DFT results

r²SCAN+SOC gives the Hf-Mn-Cu compound Hf$_{2}$MnCu in P4/mmm a hafnium orbital moment m$_{orb}$ for S ∥ c of -0.074 Bohr magnetons, a copper orbital moment m$_{orb}$ for S ∥ c of 0.012 Bohr magnetons and a Hf orbital moment for magnetization along the a axis of -0.049 Bohr magnetons.